Calculated properties

FeRb2I3Br in P21, #4 | r2SCAN+U | computed Eg (direct): 2.76 eV
BaB2Se4 in I4/m, #87 | r2SCAN | magnetic moment per atom: 0.00 μB per atom
VTiB4 in P6/mmm, #191 | r2SCAN | bulk modulus K: 278 GPa
Nb3Na3Se2S4 in P-62m, #189 | HSEsol | enthalpy of formation: -1.33 eV/atom
potassium tetrachlorochromate(II) in P21/c, #14 | r2SCAN+rVV10 | magnetic moment per atom: 0.00 μB per atom
PBrCl4 in R3m, #160 | r2SCAN+D4 | volume per atom: 30.6 Å³ per atom
Cu2MnMgP2 in Pmn21, #31 | r2SCAN | magnetic moment per atom: 0.00 μB per atom
ScRu3C in Pm-3m | r2SCAN | bulk modulus K: 253 GPa
Ba(OH)Br·2H2O in P4/nmm, #129 | r2SCAN+rVV10 | elastic shear modulus: 14 GPa | Young modulus: 37 GPa
NaBH4 in R3m | r2SCAN | volume per atom: 10.0 Å³ per atom
CdTh3N in Pm-3m, #221 | r2SCAN | bulk modulus K: 95 GPa
cesium perbromate in I41/amd, #141 | HSE06 | computed band gap Eg: 5.61 eV
BaCdS2O8 in C2, #5 | HSE06 | computed Eg (direct): 6.53 eV | volumetric mass density: 4.01 g cm⁻³ | energy relative to competing phases: 12 meV/atom
Nb8Ti5 in I4/m, #87 | PBE | enthalpy of formation: 0.05 eV/atom
BiI3-type iron(III) chloride | r2SCAN+U+rVV10 | volumetric mass density: 2.92 g cm⁻³ | energy relative to competing phases: -102 meV/atom [lab value: density = 2.904 g/cm³ (molysite)]
FeMnLa2O6 in R-3, #148 | r2SCAN+U | volumetric mass density: 6.74 g cm⁻³ | energy relative to competing phases: 41 meV/atom
Ti2Cs3Br9 in P63/mmc, #194 | r2SCAN+U+rVV10 | max. AM spin splitting: 0.00 eV | mean altermagnetic spin-splitting energy ⟨ΔE⟩: 0.000 eV | energy by which the lowest altermagnetic ordering is favored over its best non-AM competitor: 0.1 meV per magnetic atom
Cr2LiRbO4 in R-3m, #166 | r2SCAN+U | enthalpy of formation: -2.18 eV/atom
RhFeCrGe in I-4m2, #119 | r2SCAN | volume per atom: 13.3 Å³ per atom
In2Mn2O7 in Fd-3m, #227 | r2SCAN+U | enthalpy of formation: -1.91 eV/atom
Cu2Ni7Ca3 in R-3m, #166, double counting: fixed, kelvin: 600 | PBEsol+DMFT at 600 K with a fixed double counting, paramagnetic | DMFT-calculated electronic gap of the paramagnet: 0.0 eV | DMFT mass enhancement: 1.7 | Sommerfeld constant per formula unit calculated within DMFT: 41.7 mJ/(mol K²) | maximum persistent local moment μ_loc (one Cartesian component, paramagnetic DMFT): 0.1 Bohr magnetons | largest instantaneous local magnetic moment along one axis from DMFT: 0.96 Bohr magnetons
KTlF4 in P3121 | HSE06 | computed Eg (direct): 4.61 eV | computed band gap including spin-orbit coupling: 4.56 eV | volumetric mass density: 5.15 g cm⁻³ | energy relative to competing phases: 33 meV/atom [lab value: KTlF4 (P31): density = 5.65 g/cm³ (measured density)]
VMn2Br6 in Pnnm, #58 | r2SCAN+U+rVV10 | computed band gap Eg: 2.64 eV
InNa5O4 in Pmmn, #59, metal: Na | r2SCAN | cathodic limit vs. Na: 0.33 V | specific capacity for the first step of reduction by sodium: 182 mAh/g | upper limit of the electrochemical stability window vs. Na: 1.68 V | gravimetric capacity from sodium released in the initial oxidation step: 182 mAh/g
VTi2YGe in P4/nmm, #129 | PBE | magnetic moment per atom: 0.08 μB per atom
CuMnH2 in P4/mmm, #123 | r2SCAN | enthalpy of formation: 0.13 eV/atom
Y7Ca2Rb7Se16 in R3m, #160 | r2SCAN+rVV10 | magnetic moment per atom: 0.00 μB per atom
NFO in P-1, #2 | r2SCAN+U | magnetic moment per atom: 0.00 μB per atom [lab value: NiFe2O4 (inverse spinel, Fd-3m): saturation moment per atom = 0.329 μB (extrapolated to 0 K)]
IrPtCs2O6 in P-3m1, #164 | r2SCAN | max. atomic moment: 1.04 Bohr magnetons | magnetisation μ0M: 0.00 T | lowest energy among non-FM spin configurations, referenced to FM: -18 meV per magnetic atom
SnTl2Pt3 in P63/mmc, #194 | r2SCAN+rVV10 | volume per atom: 21.1 Å³ per atom
BeBaC3 in P4/nmm, #129 | HSE06 | computed band gap Eg: 0.66 eV
RuNi4Li3O8 in R-3m, #166 | r2SCAN | volumetric mass density: 5.74 g cm⁻³ | energy relative to competing phases: 60 meV/atom | cohesive energy per atom: 4.70 eV/atom | density of states at the Fermi level: 0.12 per eV per atom